Computed values

When Ge$_8$SnSi [Cm] is calculated with HSE06 (remark: doubtful: it includes the strain energy of another functional's geometry), the alloy formation enthalpy from the C2/m parent compounds Ge$_4$Si and Ge$_4$Sn is 8.371 meV atom⁻¹.